First-principles data

## the gas-phase reaction Ru(EtCp)(dmpd) + H2 → Ru(dmpd)H + EtCpH, dmpd: 2,4-dimethylpentadienyl
r²SCAN-D4//PBE0-D3(BJ) results
remark: not checked against measurements; the saddle lies below the separated products; oxidative addition wasn't searched
activation enthalpy at 298 K (one step, from separated reactants): 171.2 kJ/mol

## gaseous GaMe2(NHtBu), name: (tert-butylamido)dimethylgallium
ωB97M-V//ωB97X-D3(BJ) results
remark: the ion is at best metastable
share of the extra electron's orbital in the relaxed anion that lies outside the free atoms' occupied shells: 15 %
root-mean-square radius of the extra electron's orbital in the relaxed anion: 2.5 Å

## adsorbed CH3C(CH)CC(CH2)CH3 on Ru(10-11)
rev-vdW-DF2 results
net Bader charge on the adsorbate: -0.88 e
work function change on adsorption (one adsorbate per 0.93 nm²): -1.07 eV
highest harmonic wavenumber of the adsorbate: 3042 cm-1

## gas-phase decomposition of the RuO(OH)2⁻ anion to OH⁻ and neutral RuO(OH)
ωB97M-V//ωB97X-D3(BJ) results
remark: not checked against measurements; a ground state's spin is unsure
dissociation energy at 0 K: 3.72 eV

## non-crystalline Al2O3 with 7.2 surface OH groups per square nanometer, reaction SiH3Cl → SiH3* + Cl*, cell footprint 1.11 nm²
ωB97M-V//r²SCAN+rVV10 results
remark: r2SCAN+rVV10 missed its lab check on barriers; a lower path may exist; includes a surface proton's move; one patch of a glass that a learned potential made; the slab has a lower form
activation barrier (from the adsorbed state): 1.30 eV

## slab model of the orthorhombic Pca21 HfO2 (001) surface (free-standing, 6 cation layers), c as the polar axis, each termination takes up 2 NH3 per cell of area 26 Å², terminations named for their as-cleaved polarity
PBEsol on r²SCAN+rVV10 geometries results
remark: not checked against measurements; the film left that phase as it relaxed, and what it became depends on the search
excess energy per surface area (mean of both faces, relative to the crystal and free NH3 at 0 K): 0.344 J/m²
energy relative to the bulk monoclinic (P21/c) phase and free NH3 at 0 K: 153.7 meV per cation

## amorphous In-Ga-Zn oxide (In:Ga:Zn = 2:1:2), O atom (bonded to 3 In and 1 Zn at 2.02 to 2.23 Å), defect-free, quenched sample 2
LAK on r²SCAN geometries results
remark: such values missed their lab check; a learned potential made the glass
quadrupole coupling C_Q of ¹⁷O: -1.70 MHz

## migration of the cyclic ligand from Co(cyclo[C(CHCH3)CHCHCHCH])* onto the Al/Co-terminated CoAl(110) surface, leaving a bare Co adatom
RPBE//rev-vdW-DF2 results
remark: this method puts whole depositions too far uphill; the program warned about an electronic state; may include the slab's own magnetism
reaction energy (each species adsorbed separately): 0.46 eV

## a-InGaZnO (In:Ga:Zn = 1:1:2), O atom (bonded to 1 In and 2 Ga; 1.74 Å from the defect) at interstitial H (charge +1; as a hydroxyl; nearest metals Zn at 2.3 Å, Zn at 2.5 Å, Ga at 2.5 Å, In at 2.9 Å and Ga at 3.0 Å)
r2SCAN meta-GGA results
remark: not checked against measurements; a learned potential made the glass; without the cell's charged background, about 0.2 eV higher per unit of positive charge; with the core hole its sign may differ
initial-state O 1s binding-energy shift (relative to its element's mean in the defect-free film): -0.20 eV
initial-state O 1s binding-energy shift (relative to the same atom without the defect): 0.17 eV

## polar orthorhombic (Pca21) Hf0.5Zr0.5O2 with La on 6.25% of the cation sites and compensating vacancies on 1.56% of the O sites, clamped to the polar phase's (111) plane at -3% biaxial strain, in its own lowest orientation, one quasi-random Hf15Zr15La2O63 cell
DFT (PBEsol) results
remark: not checked against measurements
shortest edge of the pseudocubic cell: 5.037 Å
middle edge of the pseudocubic cell: 5.077 Å
longest edge of the pseudocubic cell: 5.205 Å

## Si in Fd-3m, interstitial O at the intrinsic stacking fault on (111), charge 0, relative to its lowest site in the bulk
HSE06 on r²SCAN geometries (VASP) results
remark: not checked against measurements
site energy (0.0 Å from the fault's middle, beside 2 Si): -0.010 eV

## a-InGaZnO (In:Ga:Zn = 5:1:6), O atom (bonded to 2 In and 1 Zn; 2.91 Å from the defect) at interstitial H (charge -1; as a hydroxyl; nearest metals Zn at 2.3 Å, Zn at 2.4 Å, In at 2.7 Å, In at 2.7 Å and In at 3.1 Å)
r2SCAN meta-GGA results
remark: not checked against measurements; a learned potential made the glass; metals trap two of the electrons, and in HSE06 such forms are almost never as stable as charge +1; includes a lasting rearrangement of the glass; without the cell's charged background, about 0.2 eV higher per unit of positive charge; with the core hole its sign may differ
initial-state O 1s binding-energy shift (relative to its element's mean in the defect-free film): -0.44 eV
initial-state O 1s binding-energy shift (relative to the same atom without the defect): 0.02 eV

## tetragonal (P42/nmc) ZrO2 with Y on 12.5% of the cation sites and compensating vacancies on 3.12% of the O sites, with the dopants filling adjacent cation planes in turn, normal to the polar phase's a axis, σ = 0, Zr28Y4O62 supercell
r²SCAN+rVV10 results
remark: this method missed its lab check; the polar phase is strongly distorted
energy relative to the polar Pca21 phase: -39.8 meV per formula unit

## gaseous tetramethoxotin (Sn(OMe)4), Sn atom (bonded to 4 O), isolated molecule
r²SCAN+rVV10 results
bond length Sn-O: 1.95 Å

## gas-phase reaction ZrCl3(OMe) → ZrCl3 + OMe
r²SCAN-D4//PBE0-D3(BJ) results
remark: not checked against measurements
bond dissociation enthalpy at 298 K: 466.5 kJ/mol

## reaction between surface-bound AlF and H that leaves Al and HF adsorbed on an Al3Ti(110) surface terminated by aluminum
RPBE//rev-vdW-DF2 results
remark: a lower path, on which other bonds change too, may exist
activation barrier from the separately adsorbed reactants: 2.01 eV

## second transition state in the aqueous cleavage of the Si-O bond of SiF3-OGe(OH)3 (a cluster model of SiGe's oxide) by water (helped by H3PO4), 3 further explicit waters, etchant at 1 mol/L, associative path; at this point: Si-O forms
B3LYP-D4/C-PCM results
Si-O distance (bond to the leaving group): 1.673 Å
magnitude of the imaginary frequency: 94 cm-1
Si-O distance (forming bond): 2.938 Å
angle between the forming bond and the bond to the leaving group: 77 degrees

## ring-C6 adsorbed on Si-terminated IrSi(011) (axes b < a < c), ring-C6: a ring of bare carbon atoms
optB88-vdW//rev-vdW-DF2 results
remark: the same calculation in rev-vdW-DF2 missed its lab check
formation energy (against CH4(g) and H2(g)): 12.17 eV

## HfF4 adsorbed on W(110), with half a layer of O in threefold hollows (2×1), coverage 0.88 per nm², intact
rev-vdW-DF2 results
shortest bond from adsorbate Hf to surface O: 2.28 Å

## two-atom system of uncharged Mg and Cs in free space, lowest state identified, spin-unrestricted SCF
scalar-relativistic MP2 results
remark: unlike r2SCAN's
net number of unpaired spins (0.45 Å apart): 5
net number of unpaired spins (0.5 Å apart): 5
net number of unpaired spins (0.9 Å apart): 1

## TS of the addition channel leading to WO(NH2)(OH)Cl2 in the gas-phase reaction of WO2Cl2 with NH3, on the singlet potential energy surface
ωB97X-D3(BJ) results
magnitude of the imaginary frequency: 1349 cm-1
total Hirshfeld charge on the first reactant's atoms: -0.09 e

## the gas-phase dissociation MoOI2⁻ → MoI2 + O⁻
ωB97M-V//ωB97X-D3(BJ) results
remark: not checked against measurements; unsure, as CCSD(T) disagrees
dissociation energy at 0 K: 7.46 eV

## gas-phase DEA reaction GeHBr3 + e⁻ → GeHBr2 + Br⁻
PBE0-D3(BJ)//ωB97X-D3(BJ) results
remark: not checked against measurements
thermochemical threshold energy at 0 K: -0.01 eV

## tetragonal P4mm BaTiO3(001) slab between two Ni-terminated NiAl(001) contacts held at the same potential, 16 cation planes thick, ending in TiO2 below and BaO above, CsCl-type NiAl strained to fit the film, abrupt single-domain model, polarized toward the top interface
r²SCAN+rVV10 results
remark: not checked against measurements; a band edge is near the Fermi level in r2SCAN+rVV10, so carriers may spill into the film
out-of-plane electric field in the film (negative if it opposes the polarization): -0.1 MV/cm

## 3-layer stack of WSi2N4 in AbBcBbA BcCaCcB AbBcBbA stacking, stacking listed bottom to top, anions in uppercase
rev-vdW-DF2 with spin-orbit coupling results
remark: not checked against measurements
share of the conduction band minimum on layer 2 from the bottom: 100 %
share of the conduction band minimum on layer 3 from the bottom: 0.00 %

## tungsten mononitride in Pm-3m, no. 221, hydrogen trapped by the tungsten vacancy
PBEsol on rescaled r²SCAN geometries results
remark: not checked against measurements
log10 of the vacancies per host atom needed to trap half of the H (100 °C): -8.3
log10 of the vacancies per host atom needed to trap half of the H (400 °C): -5.3
log10 of the vacancies per host atom needed to trap half of the H (800 °C): -3.8

## low-density a-InGaZnO4 (ρ = 4.75 g/cm³), Zn atom (bonded to 4 O; to 3 O without the defect; 3.18 Å from the defect) at an O vacancy holding one H (charge +1; as H on metal; the missing O was bonded to 1 In and 2 Ga; nearest metals In at 2.0 Å, Ga at 2.7 Å, Ga at 2.9 Å, Zn at 3.2 Å and Zn at 3.3 Å)
HSE06 on r²SCAN geometries results
remark: such values missed their lab check; a learned potential made the glass; includes a lasting rearrangement of the glass
quadrupole coupling C_Q of ⁶⁷Zn: 32.9 MHz

## dissociation of BH2N(C(CH3)(NCH(CH3)2))(CH(CH3)2)* into iPr-amd* and BH2* on the Co(0001) surface, iPr-amd: N,N'-diisopropylacetamidinate
RPBE//rev-vdW-DF2 results
energy of the transition state relative to the gas-phase reactant: 1.15 eV

## barium-doped ZrO2 in the polar Pca2_1 phase, Ba on 3.12% of cation sites with compensating V_O on 1.56% of O sites, film orientation (001), biaxial strain -1%, alloy model: one Zr31BaO63 SQS, domain state: single, tensor axes: 1 = long axis, 3 = P direction from the fluorite reference
DFT-LDA results
remark: not checked against measurements
elastic constant C44: 85 GPa
elastic constant C55: 91 GPa
elastic constant C66: 124 GPa

## amorphous In2O3 (a-In2O3), 11 non-hydroxyl O atoms (those within 4 Å of the defect) at interstitial H (charge -1; as a hydroxyl; nearest metals In at 2.6 Å, In at 2.7 Å, In at 2.8 Å, In at 2.8 Å and In at 3.1 Å)
r2SCAN meta-GGA results
remark: not checked against measurements; a learned potential made the glass; it may ionize in a larger cell; metals trap two of the electrons, and in HSE06 such forms are almost never as stable as charge +1; includes a lasting rearrangement of the glass; without the cell's charged background, about 0.2 eV higher per unit of positive charge
mean initial-state O 1s binding-energy shift (relative to the same atoms without the defect): -0.16 eV

## Zn/Si co-doped rocksalt AlN with 12.5% Zn and 12.5% Si on the cation sites, stress-free, Al36Zn6Si6N48 SQS supercell, one configuration
r²SCAN+rVV10 results
remark: the same calculation in HSE06 missed its lab check
computed band gap (counting any defect levels): 3.43 eV

## reaction IrCp(CO)2* → Ir(cyclo[CCHCHCHCH])(CO)2* + H* on Ir(111)
r²SCAN+rVV10//rev-vdW-DF2 results
remark: the same calculation in rev-vdW-DF2 missed its lab check
activation barrier from the adsorbed reactant: 0.62 eV
energy of the transition state relative to the gas-phase reactant: -3.46 eV